| Compound | Space group | Case | Theory | Result |
|---|---|---|---|---|
| AgAu3Sr2 | Cm | neutral missing Ag atom (v_Ag), 24-atom cell | DFT-HSE06 | density of states N(E) averaged over approximately E_F ± 0.4 eV 0.281 states/eV per atom |
| Fe3Mn | P63/mmc | - | TASK | density of states N(E) averaged over approximately E_F ± 0.4 eV 0.792 states/eV per atom; DOS spin polarization near E_F -65.95 %; largest local magnetic moment (spin contribution) 3.348 Bohr magnetons |
| Ti2CoNi2Si4 | P-3m1 | neutral Si-on-Ni antisite, 36-atom cell | DFT-r2SCAN | density of states N(E) averaged over approximately E_F ± 0.4 eV 0.308 states/eV per atom |
| Zn4Zr5Sc | P4/mmm | Ga dopant on a Zn site (Ga_Zn) (site 1 of 2), 1 in 16 | GAM | density of states N(E) averaged over approximately E_F ± 0.4 eV 0.796 states/eV per atom |